Crystal & System & Method & Remark & ⁶⁹Ga isotropic hyperfine coupling [MHz] & Axial hyperfine coupling constant b of ⁶⁹Ga (with A∥ = a + 2b) [MHz] \\
\hline
α-GaN & boron replacing gallium paired with a vacant gallium site, charge 0, spin 3/2, about C1 symmetry, nucleus: Ga with 4 N at 1.93 to 1.99 Å, 1.99 Å from the atom with the most spin & PBEsol on HSE06 geometries & the isotropic part lacks core polarization & -28.6 & -0.41 \\